Computed values

compound & space group & case & theory & remark & result & experimental value \\
\hline
YBa$_{3}$ & Pmm2 & - & HSE06 & - & near-Fermi-level density of states (DOS, window half-width ≈ 0.2 eV) 1.314 states/eV per atom & - \\
MgCdZn2S4 & Cm & +0.8% biaxial strain in the (001) plane & PET-OMat-S (machine-learned potential) & - & mean atomic volume 22.5 Å³ per atom & - \\
Sn$_{2}$Cu$_{5}$In & Amm2 & - & HSE06 & doubtful & near-Fermi-level density of states (DOS, window half-width ≈ 0.2 eV) 0.192 states/eV per atom & - \\
ordered PdGe$_{0.5}$Si$_{0.5}$ & Fm$\bar{3}$m & - & SCAN+rVV10 & - & enthalpy of formation -0.25 eV atom⁻¹ & - \\
Ca$_{6}$SSe$_{4}$Te & C2/m & - & r²SCAN & - & calculated band gap 2.34 eV & - \\
Al$_{6}$Pt$_{4}$RhCu & I4/mmm & - & revTPSS & - & calculated band gap 0.00 eV & - \\
WGeSi & P$\bar{6}$2m & - & PBEsol & - & near-Fermi-level density of states (DOS, window half-width ≈ 0.2 eV) 0.574 states/eV per atom & - \\
PtPd$_{3}$Ba$_{4}$Te$_{4}$ & C2 & - & r²SCAN & - & enthalpy of formation -1.34 eV atom⁻¹ & - \\
ZrBa$_{2}$Li$_{2}$Se$_{3}$S$_{2}$ & C2/m & - & PBEsol & doubtful: the cell and its end members may not have kept one structure & alloy formation enthalpy from the C2/m parent compounds Li$_{2}$Ba$_{2}$ZrS$_{5}$ and Li$_{2}$Ba$_{2}$ZrSe$_{5}$ 14.29 meV/atom & - \\
Cu$_{4}$AgNb & F$\bar{4}$3m & - & r²SCAN & - & lowest ω$_{opt}$(Γ) (< 0 if imaginary) 103.8 cm-1 & - \\
Al5N2As2Sb & R3m & on the lattice of Ga5N2As2Sb & HSE06 & doubtful & near-Fermi-level density of states (DOS, window half-width ≈ 0.2 eV) 0.074 states/eV per atom & - \\
ordered PtAl$_{0.25}$Ga$_{0.75}$Ge & P$\bar{4}$3m & +2% strain along [001], no Poisson relaxation & CHGNet 0.3.0 (machine-learned potential) & - & energy relative to the unstrained structure 2.270 meV/atom; uniaxial stress (+ tensile, − compressive) 2.160 GPa & - \\
ordered Ti$_{2}$Mo$_{0.5}$W$_{0.5}$Al$_{3}$ & C2/m & uniaxial [010] strain of +0.8% & r²SCAN+SOC & - & mean atomic volume 15.7 Å³ per atom & - \\
NbTaHf & I4mm & - & HSE06 & - & bulk modulus 141 GPa & - \\
MgCdO2 & R3m & - & LDA & doubtful & static dielectric constant κ 8.3 & - \\
ordered W$_{0.75}$Mo$_{0.25}$C & Pmm2 & - & PET-OMat-S (machine-learned potential) & - & mean atomic volume 10.5 Å³ per atom & - \\
AcInTe2 & P21/m & - & PBEsol & - & mean atomic volume 32.5 Å³ per atom & - \\
SrCu2 & Fd-3m & - & PBEsol & - & bulk modulus 58 GPa & - \\
Sn$_{2}$GaLiO$_{6}$ & R3 & - & r²SCAN & - & calculated band gap 2.87 eV & - \\
NiIrNbMg & F$\bar{4}$3m & - & HSEsol & - & near-Fermi-level density of states (DOS, window half-width ≈ 0.2 eV) 0.544 states/eV per atom; average Fermi velocity 4.565 10⁵ m/s & - \\
ordered Mg$_{0.25}$Cd$_{0.75}$S$_{0.25}$Te$_{0.75}$ & Amm2 & at the lattice parameters of MgZn$_{3}$STe$_{3}$ & HSE06 & - & calculated smallest valence-to-conduction band gap at the same k-point 1.750 eV & - \\
MgSeO$_{4}$ (magnesium selenate) & I$\bar{4}$ & (001)-plane biaxial strain: +1.5% & SevenNet-l3i5+D3(BJ) (machine-learned potential) & - & energy relative to the unstrained structure 0.273 meV/atom; mean in-plane stress (negative in compression) 0.167 GPa & - \\
ordered Sc$_{1.5}$Ga$_{0.5}$YN$_{3}$ & P$\bar{6}$m2 & - & MACE-MPA-0 (machine-learned potential) & - & enthalpy of formation -1.45 eV atom⁻¹ & - \\
PdK$_{2}$Se$_{2}$ & Immm & - & HSE06 & - & calculated band gap 1.65 eV & - \\
CaSr$_{2}$BN$_{3}$ & P4/mmm & - & r²SCANh & - & mean atomic volume 16.6 Å³ per atom & - \\
PbSnO$_{3}$ & R3 & - & PBEsol & - & ρ 7.071 g/cm^3; average distance from each atom to its closest neighbor 2.113 angstrom; lattice parameter a 5.522 angstrom; average distance from Pb to its 3 nearest neighbors 2.221 angstrom; average distance from Sn to its 3 nearest neighbors 2.100 angstrom & PbSnO3 (phase not stated): density = 8.1 g/cm³ \\
SiSe2 & I-42d & - & OFR2 & - & calculated smallest valence-to-conduction band gap at the same k-point 2.609 eV & - \\
AlPt$_{2}$TiLa & I$\bar{4}$m2 & - & MACE-MPA-0 (machine-learned potential) & - & lowest ω$_{opt}$(Γ) (< 0 if imaginary) 71.45 cm-1 & - \\
Cu3SbTe4 & C2/m & - & HSE12 & - & near-Fermi-level density of states (DOS, window half-width ≈ 0.4 eV) 0.305 states/eV per atom; highest Gamma-point phonon wavenumber of the calculated cell 212.1 cm-1 & - \\
Ni$_{6}$VTa & Cmmm & - & optB88-vdW & - & near-Fermi-level density of states (DOS, window half-width ≈ 0.2 eV) 0.560 states/eV per atom & - \\
InAlS2 & C2/c & - & AK13 & doubtful & harmonic average of the effective mass of holes over crystal directions 0.337 m_e & - \\
AlTl$_{2}$LiCl$_{6}$ & Fm$\bar{3}$m & - & SevenNet-0 (machine-learned potential) & - & longitudinal sound velocity v$_{l}$ (polycrystalline) 3.007 km s⁻¹; transverse sound velocity v$_{t}$ of the polycrystalline aggregate 1.558 km s⁻¹; θ$_{D}$^el 178.7 K & - \\